Computed values

GeHf5N8 in #6; GGA-PBE (remark: doubtful); direction-averaged hole mass mh (harmonic mean) 1.627 m_e
SnTiO3 in #38, at 10 GPa; GGA-PBEsol (remark: doubtful); minimum first-shell distance around Sn 2.206 Å